Simulation summary

Task: estimate the PBEsol ΔSCF on HSE06 geometries result for an As atom (bonded to 2 Al at 2.47 to 2.51 Å, 1 In at 2.66 Å and 1 Ga at 2.70 Å; 0.6 Å into the In0.5Ga0.5As from the interface) in a stack of Al2O3 on As-terminated In0.5Ga0.5As(001) (remark: atoms' shifts narrowly missed their lab check; one small model of the interface; the alloy is an ordered stand-in).
Answer: As 3d binding energy shift relative to the average inside the In0.5Ga0.5As layer 0.45 eV, initial-state contribution to the As 3d core-level shift relative to the mean line inside the In0.5Ga0.5As 0.22 eV and final-state term of ΔE_B(As 3d) relative to the mean line in the In0.5Ga0.5As interior 0.23 eV

Q: What does r2SCAN ΔSCF give for a Si–H defect pair (Si_As–H_i) in GaAs (charge 0, atom: As with 4 Ga at 2.41 to 2.47 Å, 3.2 Å from the defect) (remark: such values missed their lab check; one k-point can split like atoms by about 0.3 eV)?
A: The As 3d core-level binding energy shift from the defect-free crystal is 0.13 eV, the initial-state As 3d binding-energy shift with respect to the pristine crystal is 0.13 eV and the final-state contribution to the As 3d core-level shift relative to the perfect crystal is 0.00 eV.

Task: estimate the HSE06 ΔSCF on r2SCAN geometries result for a Si-for-In substitution (Si_In) in CuAu-I ordered InGaAs2 (space group P-4m2) (In and Ga in alternate (001) planes (the real alloy is mostly random), charge +1, atom: As with 1 Si at 2.41 Å, 2 Ga at 2.55 Å and 1 In at 2.67 Å, 2.4 Å from the defect) (remark: such values missed their lab check; one k-point can split like atoms by about 0.3 eV).
Answer: As 3d core-level binding energy shift from the defect-free crystal 0.62 eV

Task: estimate the PBEsol ΔSCF on r2SCAN geometries result for Zn on B's site in cubic BAs (space group F-43m) (charge -1, atom: As with 3 B at 2.05 Å and 1 Zn at 2.27 Å, 2.3 Å from the defect) (remark: such values missed their lab check).
Answer: As 3d core-level binding energy shift from the defect-free crystal -1.04 eV

Task: estimate the HSE06 ΔSCF on r2SCAN geometries result for an As–O defect pair (As_Si–O_i) in α-quartz SiO2 (charge -1, atom: As with 5 O at 1.73 to 1.80 Å, part of the defect) (remark: such values missed their lab check).
Answer: ΔE_B(As 3d) relative to As_Si (q = +1) -3.53 eV

Task: estimate the r2SCAN ΔSCF result for an As–Sn defect pair (As_Si–Sn_Si) in Si (charge +1, atom: As with 3 Si at 2.40 Å and 1 Sn at 2.61 Å, part of the defect) (remark: such values missed their lab check; one k-point can split like atoms by about 0.3 eV).
Answer: ΔE_B(As 3d) relative to As_Si (q = +1) -0.19 eV, initial-state term of ΔE_B(As 3d) (reference: As on the Si site, defect charge +1) -0.17 eV and final-state component of the As 3d CLS (vs. As_Si with q = +1) -0.02 eV

Q: What does r2SCAN ΔSCF give for an As–N defect pair (As_C–N_C) in C (space group Fd-3m) (charge 0, atom: As with 1 N at 1.70 Å and 4 C at 1.79 to 2.26 Å, part of the defect) (remark: such values missed their lab check)?
A: The ΔE_B(As 3d) relative to As_C (q = +1) is -1.55 eV, the initial-state term of ΔE_B(As 3d) (reference: As on the C site, defect charge +1) is -1.19 eV and the final-state component of the As 3d CLS (vs. As_C with q = +1) is -0.36 eV.